Computed values

We ran PBEsol (partly with r2SCAN force constants) + T-matrix and Boltzmann transport on the Co interstitial in diamond cubic Si [Fd-3m] (charge +1, 2 unpaired electrons, no free-carrier scattering) (remark: the same calculation in r2SCAN missed its lab check on dopants that give free carriers; leaves out scattering by the defect's spin or reorientation; sensitive to a small gap between the defect's levels) and found that its threshold defect concentration (10% decrease in lattice thermal conductivity κ_lat, 300 K) is 5.7e+18 cm⁻³ and its threshold defect concentration (50% decrease in lattice thermal conductivity κ_lat, 300 K) is 1.4e+20 cm⁻³. We ran r2SCAN + T-matrix and Boltzmann transport on Mn on the Zn site in wurtzite ZnO [P63mc] (neutral, 5 unpaired electrons, averaged over directions) (remark: this method missed its lab check; leaves out scattering by the defect's spin or reorientation) and found that its threshold defect concentration (10% decrease in lattice thermal conductivity κ_lat, 300 K) is 2.3e+20 cm⁻³. When La on the Al site in zinc blende AlP [F-43m] (neutral) is calculated with HSE06 (partly with r2SCAN force constants) + T-matrix and Boltzmann transport (remark: the same calculation in r2SCAN missed its lab check; from a small supercell, whose images affect the defect strongly), the threshold defect concentration (10% decrease in lattice thermal conductivity κ_lat, 300 K) is 2.8e+18 cm⁻³ and the threshold defect concentration (50% decrease in lattice thermal conductivity κ_lat, 300 K) is 4.7e+19 cm⁻³. When a vacancy on the Te sublattice of zinc blende ZnTe (charge +2, no free-carrier scattering) is calculated with PBEsol (partly with r2SCAN force constants) + T-matrix and Boltzmann transport (remark: the same calculation in r2SCAN missed its lab check on dopants that give free carriers; the defect's scattering is probably a little low; a lower structure may have been missed; this charge state may not be the stable one), the threshold defect concentration (10% decrease in lattice thermal conductivity κ_lat, 300 K) is 2.2e+18 cm⁻³ and the threshold defect concentration (50% decrease in lattice thermal conductivity κ_lat, 300 K) is 3e+19 cm⁻³. When a vacancy on the O sublattice of rutile GeO2 [P42/mnm] (neutral, averaged over directions) is calculated with HSE06 (partly with r2SCAN force constants) + T-matrix and Boltzmann transport (remark: the same calculation in r2SCAN missed its lab check; a lower structure may have been missed; this charge state may not be the stable one), the threshold defect concentration (10% decrease in lattice thermal conductivity κ_lat, 300 K) is 2e+19 cm⁻³ and the threshold defect concentration (50% decrease in lattice thermal conductivity κ_lat, 300 K) is 3.3e+20 cm⁻³. We ran r2SCAN + T-matrix and Boltzmann transport on C on O's site in alpha-Ga2O3 [R-3c] (charge -1, 1 unpaired electron, no free-carrier scattering, averaged over directions) (remark: this method missed its lab check on dopants that give free carriers; the defect's scattering is probably a little low; leaves out scattering by the defect's spin or reorientation; the change in the bonds probably reaches beyond the atoms calculated) and found that its threshold defect concentration (10% decrease in lattice thermal conductivity κ_lat, 300 K) is 2e+20 cm⁻³. We ran r2SCAN + T-matrix and Boltzmann transport on La on the Zn site in ZnInGaO4 (zinc indium gallium oxide) [R3m] (ordered model, charge +1, no free-carrier scattering, averaged over directions) (remark: this method missed its lab check on dopants that give free carriers; the defect's scattering is probably a little low; the real, disordered material conducts heat much less well) and found that its threshold defect concentration (50% decrease in lattice thermal conductivity κ_lat, 300 K) is 1.5e+20 cm⁻³. When the Cu interstitial in zinc blende InP [F-43m] (charge +1, no free-carrier scattering) is calculated with HSE06 (partly with r2SCAN force constants) + T-matrix and Boltzmann transport (remark: the same calculation in r2SCAN missed its lab check on dopants that give free carriers; the defect's scattering is probably a little low; rough, as it relaxed to another structure than r2SCAN's; that move may be an artifact of one k-point), the threshold defect concentration (10% decrease in lattice thermal conductivity κ_lat, 300 K) is 1.2e+18 cm⁻³ and the threshold defect concentration (50% decrease in lattice thermal conductivity κ_lat, 300 K) is 3.8e+19 cm⁻³. We ran r2SCAN + T-matrix and Boltzmann transport on H on Sb's site in AlSb [F-43m] (neutral, H relaxed off the site, like an interstitial beside a vacancy) (remark: this method missed its lab check; rough, as an atom is too loosely held to be harmonic) and found that its threshold defect concentration (10% decrease in lattice thermal conductivity κ_lat, 300 K) is 1e+18 cm⁻³ and its threshold defect concentration (50% decrease in lattice thermal conductivity κ_lat, 300 K) is 1.3e+19 cm⁻³. We ran r2SCAN + T-matrix and Boltzmann transport on As on the Se site in zinc blende ZnSe (charge -1, no free-carrier scattering) (remark: this method missed its lab check on dopants that give free carriers; the defect's scattering is probably a little low; the change in the bonds probably reaches beyond the atoms calculated) and found that its threshold defect concentration (10% decrease in lattice thermal conductivity κ_lat, 300 K) is 2.1e+20 cm⁻³. We ran r2SCAN + T-matrix and Boltzmann transport on the Ni interstitial in zinc blende BP (charge +1, 1 unpaired electron, no free-carrier scattering) (remark: this method missed its lab check on dopants that give free carriers; leaves out scattering by the defect's spin or reorientation; sensitive to a small gap between the defect's levels) and found that its threshold defect concentration (10% decrease in lattice thermal conductivity κ_lat, 300 K) is 1.5e+18 cm⁻³ and its threshold defect concentration (50% decrease in lattice thermal conductivity κ_lat, 300 K) is 3.7e+19 cm⁻³. When Ge on the Zr site in monoclinic ZrO2 (neutral, averaged over directions) is calculated with PBEsol (partly with r2SCAN force constants) + T-matrix and Boltzmann transport (remark: the same calculation in r2SCAN missed its lab check; the host's anharmonic force constants fit less well than usual), the threshold defect concentration (10% decrease in lattice thermal conductivity κ_lat, 300 K) is 1.1e+20 cm⁻³. When the Fe interstitial in monoclinic HfO2 [P21/c] (charge +2, 2 unpaired electrons, no free-carrier scattering, averaged over directions) is calculated with PBEsol (partly with r2SCAN force constants) + T-matrix and Boltzmann transport (remark: the same calculation in r2SCAN missed its lab check on dopants that give free carriers; the defect's scattering is probably a little low; leaves out scattering by the defect's spin or reorientation; the host's anharmonic force constants fit less well than usual; sensitive to a small gap between the defect's levels), the threshold defect concentration (10% decrease in lattice thermal conductivity κ_lat, 300 K) is 4.9e+19 cm⁻³ and the threshold defect concentration (50% decrease in lattice thermal conductivity κ_lat, 300 K) is 7.6e+20 cm⁻³. We ran PBEsol (partly with r2SCAN force constants) + T-matrix and Boltzmann transport on Ca on the C site in 4H-SiC [P63mc] (4H polytype, hexagonal (h) C site, charge +3, 1 unpaired electron, Ca relaxed off the site, no free-carrier scattering, averaged over directions) (remark: the same calculation in r2SCAN missed its lab check on dopants that give free carriers; the defect's scattering is probably a little low; leaves out scattering by the defect's spin or reorientation; may not be converged in the phonon mesh; rough, as its electronic state depends on the k-points) and found that its threshold defect concentration (10% decrease in lattice thermal conductivity κ_lat, 300 K) is 1.8e+18 cm⁻³ and its threshold defect concentration (50% decrease in lattice thermal conductivity κ_lat, 300 K) is 2.8e+19 cm⁻³. When C on the O site in cassiterite (SnO2) (charge -1, 1 unpaired electron, no free-carrier scattering, averaged over directions) is calculated with PBEsol (partly with r2SCAN force constants) + T-matrix and Boltzmann transport (remark: the same calculation in r2SCAN missed its lab check on dopants that give free carriers; the defect's scattering is probably a little low; leaves out scattering by the defect's spin or reorientation), the threshold defect concentration (10% decrease in lattice thermal conductivity κ_lat, 300 K) is 9.9e+19 cm⁻³.